Calculated properties

Within r2SCAN+rVV10//rev-vdW-DF2, solid Al(C4H10NO)(tBu)2 (C4H10NO has SMILES CNCCC[O-]) (molecular crystal, space group Pbcn, 8 formula units per primitive cell, hypothetical packing copied from the Ga analogue) (remark: the same calculation in rev-vdW-DF2 missed its lab check on differences between like compounds) is found to have an electronic sublimation energy (no vibrational corrections) of 119.1 kJ/mol and a ΔH_sub(298 K) estimated as ΔE_static − 2RT of 114.1 kJ/mol.
the sublimation Ga2(C2H7N2)2(Me)4(s) → Ga2(C2H7N2)2(Me)4(g) (C2H7N2 has SMILES CN(C)[NH-]) (molecular solid crystallizing in P-1, primitive cell containing 1 formula unit) was studied in r2SCAN+rVV10//rev-vdW-DF2 (remark: the same calculation in rev-vdW-DF2 missed its lab check on differences between like compounds), where its electronic sublimation energy (no vibrational corrections) equals 106.8 kJ/mol and its ΔH_sub(298 K) equals 101.3 kJ/mol.
the sublimation 1/2 Al2(C6H12NO)2(Me)4(s) → AlC8H18NO(g) (C6H12NO has SMILES CC([O-])=NC(C)(C)C) (molecular crystal, space group C2) was studied in PBE0-D4//rev-vdW-DF2 (remark: the same calculation in rev-vdW-DF2 missed its lab check on differences between like compounds), where its electronic sublimation energy (no vibrational corrections) equals 92.7 kJ/mol and its ΔH_sub(298 K) equals 87.7 kJ/mol.
the sublimation Sn3(Me)6S3(s) → Sn3(Me)6S3(g) (molecular lattice, space group P43212, primitive-cell Z = 4) was studied in r2SCAN+rVV10//rev-vdW-DF2 (remark: the same calculation in rev-vdW-DF2 missed its lab check on differences between like compounds), where its electronic sublimation energy (no vibrational corrections) equals 122.7 kJ/mol and its ΔH_sub(298 K) estimated as ΔE_static − 2RT equals 117.7 kJ/mol.
Within PBE0-D4//rev-vdW-DF2, solid W(NtBu)2(py)2Cl2 (molecular crystal, space group Pna21, 4 formula units per primitive cell) (remark: the same calculation in rev-vdW-DF2 missed its lab check on differences between like compounds) is found to have an electronic sublimation energy (no vibrational corrections) of 143.5 kJ/mol, a ΔH_sub(298 K) estimated as ΔE_static − 2RT of 138.6 kJ/mol and a dispersion component (D4) of the static energy of sublimation of 142.1 kJ/mol.
solid Ni(C14H23)2 (C14H23 has SMILES CC(C)c1cc(C(C)C)c(C(C)C)[cH-]1) (molecular solid crystallizing in P-1, primitive cell containing 1 formula unit) was studied in rev-vdW-DF2 (remark: this method missed its lab check on differences between like compounds; this functional's sublimation energies depend on the pseudopotentials), where its electronic sublimation energy (no vibrational corrections) equals 149.2 kJ/mol, its ΔH_sub(298 K) equals 146.2 kJ/mol, its intermolecular cohesive energy (molecules fixed in their crystal conformation) equals 160.1 kJ/mol and its negative of the monomer deformation energy in the crystal (−E_def) equals -10.9 kJ/mol.
Within PBE0-D4//rev-vdW-DF2, Co(C5H5)2 in the solid state (molecular crystal, SG P21/c, 2 f.u./primitive cell, hypothetical packing modeled on the Fe analog) (remark: the same calculation in rev-vdW-DF2 missed its lab check on differences between like compounds) is found to have an electronic sublimation energy (no vibrational corrections) of 74.1 kJ/mol, a ΔH_sub(298 K) of 68.6 kJ/mol and a dispersion component (D4) of the static energy of sublimation of 79.7 kJ/mol.
solid Al(C5H7O3)3 (C5H7O3 has SMILES COC(=O)C=C(C)[O-]) (molecular crystal, space group P-1, 2 formula units per primitive cell) was studied in PBE0-D4//rev-vdW-DF2 (remark: the same calculation in rev-vdW-DF2 missed its lab check on differences between like compounds), where its electronic sublimation energy (no vibrational corrections) equals 129.3 kJ/mol, its ΔH_sub(298 K) equals 124.3 kJ/mol and its dispersion component (D4) of the static energy of sublimation equals 128.9 kJ/mol.
solid Hf(C5Me5)(C7H15N2)(Me)2 (C7H15N2 has SMILES CCN=C[N-]C(C)(C)C) (molecular crystal, P21/c, Z = 4 per primitive cell, hypothetical packing taken from the Zr analogue, ordered model of a disordered structure) was studied in PBE0-D4//rev-vdW-DF2 (remark: the same calculation in rev-vdW-DF2 missed its lab check on differences between like compounds), where its electronic sublimation energy (no vibrational corrections) equals 103.9 kJ/mol, its ΔH_sub(298 K) estimated as ΔE_static − 2RT equals 99.0 kJ/mol and its dispersion component (D4) of the static energy of sublimation equals 122.5 kJ/mol.
Within PBE0-D4//rev-vdW-DF2, solid Pt(C8H5F3NO)2 (C8H5F3NO has SMILES [O-]C(=Cc1ccccn1)C(F)(F)F) (molecular crystal, space group P-1, 2 formula units per primitive cell) (remark: the same calculation in rev-vdW-DF2 missed its lab check on differences between like compounds) is found to have an electronic sublimation energy (no vibrational corrections) of 141.1 kJ/mol, a ΔH_sub(298 K) estimated as ΔE_static − 2RT of 136.2 kJ/mol and a dispersion component (D4) of the static energy of sublimation of 158.0 kJ/mol.
solid Hf(C16H36N4P2)(Me)2 (C16H36N4P2 has SMILES CC(C)(C)[N-]P1N(C(C)(C)C)P([N-]C(C)(C)C)N1C(C)(C)C) (molecular crystal, space group P212121, 4 formula units per primitive cell, an ordered model of a disordered crystal) was studied in PBE0-D4//rev-vdW-DF2 (remark: the same calculation in rev-vdW-DF2 missed its lab check on differences between like compounds), where its electronic sublimation energy (no vibrational corrections) equals 105.9 kJ/mol, its ΔH_sub(298 K) estimated as ΔE_static − 2RT equals 100.9 kJ/mol and its dispersion component (D4) of the static energy of sublimation equals 122.4 kJ/mol.
solid Ir(C7H9O2)3 (C7H9O2 has SMILES CC(=O)C1=C([O-])CCC1) (molecular crystal, space group P21/c, 4 formula units per primitive cell, hypothetical packing copied from the Al analogue) was studied in r2SCAN-D4//rev-vdW-DF2 (remark: the same calculation in rev-vdW-DF2 missed its lab check on differences between like compounds), where its electronic sublimation energy (no vibrational corrections) equals 172.3 kJ/mol, its ΔH_sub(298 K) estimated as ΔE_static − 2RT equals 167.3 kJ/mol and its dispersion component (D4) of the static energy of sublimation equals 107.5 kJ/mol.
the process 1/2 Re2(CO)10 (solid) → ReC5O5 (gas) (molecular solid crystallizing in C2/c, primitive cell containing 2 formula units) was studied in PBE0-D4//rev-vdW-DF2 (remark: the same calculation in rev-vdW-DF2 missed its lab check on differences between like compounds), where its electronic sublimation energy (no vibrational corrections) equals 171.2 kJ/mol and its ΔH_sub(298 K) equals 165.2 kJ/mol.
solid Co(C7H10N2)2(C8H5F3NO)2 (C7H10N2 has SMILES CN(C)c1ccncc1, C8H5F3NO has SMILES [O-]C(=Cc1ccccn1)C(F)(F)F) (molecular solid crystallizing in P-1, primitive cell containing 1 formula unit) was studied in rev-vdW-DF2 (remark: this method missed its lab check on differences between like compounds; a free molecule has an imaginary mode; this functional's sublimation energies depend on the pseudopotentials), where its electronic sublimation energy (no vibrational corrections) equals 229.2 kJ/mol, its ΔH_sub(298 K) equals 224.2 kJ/mol, its intermolecular cohesive energy (molecules fixed in their crystal conformation) equals 236.0 kJ/mol and its negative of the monomer deformation energy in the crystal (−E_def) equals -6.9 kJ/mol.
Within r2SCAN+rVV10//rev-vdW-DF2, solid C5H10Si (SMILES C#C[Si](C)(C)C) (molecular lattice, space group P21, primitive-cell Z = 6) (remark: the same calculation in rev-vdW-DF2 missed its lab check on differences between like compounds) is found to have an electronic sublimation energy (no vibrational corrections) of 51.1 kJ/mol and a ΔH_sub(298 K) of 47.0 kJ/mol.
solid Ru(tmeda)(acac)2 (molecular solid crystallizing in P-1, primitive cell containing 2 formula units) was studied in PBE0-D4//rev-vdW-DF2 (remark: the same calculation in rev-vdW-DF2 missed its lab check on differences between like compounds), where its electronic sublimation energy (no vibrational corrections) equals 112.9 kJ/mol, its ΔH_sub(298 K) estimated as ΔE_static − 2RT equals 107.9 kJ/mol and its dispersion component (D4) of the static energy of sublimation equals 129.3 kJ/mol.